Crystal & System & Method & Theoretical optical gap (first bright exciton, based on the G₀W₀ band gap) [eV] \\
\hline
cristobalite-like boron phosphate & gap: G0W0 & the Bethe-Salpeter equation (on r2SCAN's bands, from G0W0's gap) & 10.80 \\